* amorphous In-Zn-O with In:Zn = 2:1, O atom (bonded to 3 In and 1 Zn; to 4 In and 1 Zn without the defect; 4.00 Å from the defect) at an O vacancy holding two H (charge +2; as one H on metal and a hydroxyl; the missing O was bonded to 2 In and 2 Zn; nearest metals Zn at 2.2 Å, In at 2.2 Å, Zn at 2.3 Å, In at 2.6 Å and In at 2.9 Å): r2SCAN (remark: not checked against measurements; a learned potential made the glass; includes a lasting rearrangement of the glass; without the cell's charged background, about 0.2 eV higher per unit of positive charge; with the core hole its sign may differ) initial-state O 1s core-level shift (CLS) from the mean O binding energy in the defect-free film -0.01 eV, initial-state O 1s core-level binding energy shift relative to the same atom in the defect-free structure 0.09 eV
* amorphous Ga-Zn-O with Ga:Zn = 1:2, O atom (bonded to 4 Zn; 3.66 Å from the defect) at an O vacancy holding one H (charge +1; as H on metal; the missing O was bonded to 1 Ga and 3 Zn; nearest metals Ga at 1.7 Å, Zn at 2.2 Å, Zn at 2.3 Å, Zn at 2.6 Å and Zn at 3.4 Å): r2SCAN (remark: not checked against measurements; a learned potential made the glass; without the cell's charged background, about 0.2 eV higher per unit of positive charge; with the core hole its sign may differ) initial-state O 1s core-level shift (CLS) from the mean O binding energy in the defect-free film 0.21 eV, initial-state O 1s core-level binding energy shift relative to the same atom in the defect-free structure 0.30 eV
* amorphous In-Ga-O with In:Ga = 3:1, O atom (bonded to 4 In; 3.86 Å from the defect) at an O vacancy (charge +2; the missing O was bonded to 4 In; nearest metals In at 2.2 Å, In at 2.4 Å, In at 2.7 Å, In at 2.7 Å and In at 3.3 Å): r2SCAN (remark: not checked against measurements; a learned potential made the glass; includes a lasting rearrangement of the glass; without the cell's charged background, about 0.2 eV higher per unit of positive charge; with the core hole its sign may differ) initial-state O 1s core-level shift (CLS) from the mean O binding energy in the defect-free film -0.12 eV, initial-state O 1s core-level binding energy shift relative to the same atom in the defect-free structure -0.34 eV
* amorphous In-Ga-Zn oxide (In:Ga:Zn = 2:1:3), O atom (bonded to 2 In and 2 Zn; 3.31 Å from the defect) at an O vacancy (charge 0; the missing O was bonded to 3 In and 1 Zn; nearest metals In at 1.9 Å, Zn at 2.3 Å, In at 2.4 Å, In at 2.5 Å and Zn at 2.8 Å): r2SCAN (remark: not checked against measurements; a learned potential made the glass; it may ionize in a larger cell; with the core hole its sign may differ) initial-state O 1s core-level shift (CLS) from the mean O binding energy in the defect-free film 0.19 eV, initial-state O 1s core-level binding energy shift relative to the same atom in the defect-free structure -0.10 eV
* amorphous Ga-Zn-O with Ga:Zn = 1:1, O atom (bonded to 1 Ga and 2 Zn; 3.01 Å from the defect) at an O vacancy (charge +2; the missing O was bonded to 2 Ga and 1 Zn; nearest metals Zn at 2.5 Å, Ga at 2.9 Å, Ga at 2.9 Å, Zn at 2.9 Å and Ga at 3.1 Å): r2SCAN (remark: not checked against measurements; a learned potential made the glass; includes a lasting rearrangement of the glass; without the cell's charged background, about 0.2 eV higher per unit of positive charge; with the core hole its sign may differ) initial-state O 1s core-level shift (CLS) from the mean O binding energy in the defect-free film -0.50 eV, initial-state O 1s core-level binding energy shift relative to the same atom in the defect-free structure -0.01 eV